Simulation summary

r2SCAN gives Zr$_{3}$Si$_{21}$N$_{32}$ [P-6, hexagonal] a magnetization M of 0.00 μB/atom.
r2SCAN predicts that Y2TaSnC2 [P63/mmc] has a heat of formation of -0.69 eV/atom.
r²SCAN+rVV10 gives the (10-1) TlAgMg$_{3}$Te$_{5}$ surface [P1, triclinic] an E$_{surf}$ of 0.47 J/m^2.
r²SCAN+rVV10 predicts that BiIn$_{2}$S$_{4}$ [Imma, orthorhombic] has a magnetization M of 0.00 μB/atom.